{"compound": "Al4Ga2Se3S3", "system": "sheet", "method": "RPBE", "ionization energy [eV]": 5.88}